{"compound": "cubic TmAuSn", "space_group": "F-43m, no. 216", "system": "197Au Mössbauer resonance", "method": "r2SCAN meta-GGA", "Au Mössbauer ΔEQ [mm/s]": 0.00}
{"compound": "cubic ScAgAuZn", "space_group": "F-43m, no. 216", "system": "197Au Mössbauer resonance", "method": "r2SCAN meta-GGA", "Au Mössbauer ΔEQ [mm/s]": 0.00}
{"compound": "cubic DyCu4Au", "space_group": "F-43m, no. 216", "system": "197Au Mössbauer resonance", "method": "r2SCAN meta-GGA", "Au Mössbauer ΔEQ [mm/s]": 0.00}
{"compound": "cubic SrLaAuSn", "space_group": "F-43m, no. 216", "system": "197Au Mössbauer resonance", "method": "r2SCAN meta-GGA", "Au Mössbauer ΔEQ [mm/s]": 0.00}